* Zr-Co-Al compound Zr2Co2Al (P4/mbm, No. 127), (100) face, 6.9 Å film: r2SCAN meta-GGA average nearest-neighbour interatomic distance 2.519 Å, film thickness t from the outermost nuclear positions 5.611 Å, minimum nearest-neighbour distance 2.454 Å
* Pt-Au compound PtAu5 (Cmmm, No. 65), (010) face, 6.0 Å film: r2SCAN meta-GGA average nearest-neighbour interatomic distance 2.831 Å, film thickness t from the outermost nuclear positions 3.917 Å, minimum nearest-neighbour distance 2.830 Å
* Cr-Ru-Ir-Ga compound CrRuIrGa (F-43m, No. 216), (110) face, 4.2 Å film: DFT (PBEsol) (remark: not the ground state) vacuum work function 4.84 eV
* WNi2 (Immm), (110) surface, 4.2 Å film: r2SCAN meta-GGA D(E) averaged from about 0.2 eV below to about 0.2 eV above E_F 0.928 states/eV per atom